Computed values

optB86b-vdW run on Pd3Ga (P63/mmc) finished: V/N = 14.7 Å³/atom
HSE run on dinickel silicide (Ni2Si) (P-62m), (10-10) surface plane, thickness t = 11.1 Å finished: calculated energy band gap = 0.00 eV; vs measured: bulk Ni2Si (Pnma): band gap 0 eV (metallic, no gap)
optPBE-vdW run on YPd6Sb (P4/mmm), In incorporated on the Sb sublattice, substituted fraction x = 1/4 finished: density of electronic states g(E) within roughly 0.4 eV on either side of the Fermi level = 0.426 states/eV per atom
GGA-PBEsol run on TiO2(B) (C2/m), V substituting for Ti (5-fold site), 1 in 12 finished: energy of substitution = 2.29 eV
HISS run on La3Ir7Rh2 (C2/m), Pd incorporated on the Rh sublattice, substituted fraction x = 1/6 finished: density of electronic states g(E) within roughly 0.4 eV on either side of the Fermi level = 0.545 states/eV per atom
GGA-PBEsol run on MnCr3Pt12 (Im-3m) finished: formation energy from the elements = -0.25 eV atom⁻¹
r2SCAN+rVV10 run on RbIrPoO6 (P312) (remark: doubtful) finished: conduction-band effective mass = 1.14 m0
MS-PBEl run on C15 ZrMo2 (Fd-3m), neutral Zr-on-Mo antisite, 24-atom cell, Zr-rich (remark: doubtful: it includes the strain energy of another functional's geometry) finished: formation energy E_f = 0.53 eV
PET-MAD-S 1.6 (machine-learned potential) run on Ba2PdGe (R3m) finished: bulk modulus K = 16 GPa
r²SCAN run on ordered PbSnSe0.5Te1.5 (C2/m), (100) surface plane, thickness t = 14.5 Å finished: surface energy σ = 0.32 J/m^2
HSE run on Mn4Fe3NiGe4 (Imm2) finished: density of electronic states g(E) within roughly 0.4 eV on either side of the Fermi level = 0.239 states/eV per atom, spin polarization near the Fermi level = -14.90 %, largest local magnetic moment (spin contribution) = 3.712 μB
GGA-PBEsol run on Al2GeTe (I-42d), (110) surface plane, thickness t = 19.0 Å finished: electron affinity = 4.34 eV
HSE run on ZnCdGe2As4 (P1) finished: calculated energy band gap = 0.74 eV
GGA-PBEsol run on chalcopyrite zinc germanium arsenide (I-42d), Ag incorporated on the Ge sublattice, substituted fraction x = 1/8 finished: energy of substitution = 1.72 eV
r²SCAN run on Pt2Te (C2/m), Pb incorporated on the Pt sublattice (8-fold site), substituted fraction x = 1/24 finished: lattice parameter along the a axis = 12.24 Å, b lattice parameter = 3.854 Å, c-axis length = 5.276 Å, average nearest-neighbor distance at the 8-coordinate dopant site = 3.029 Å, per-atom volume change ΔV/V_0 = 4.650 %
SCAN run on AlB3N4 (P-43m), Ge incorporated on the B sublattice, substituted fraction x = 1/12 (remark: doubtful: it includes the strain energy of another functional's geometry) finished: energy of substitution = 5.54 eV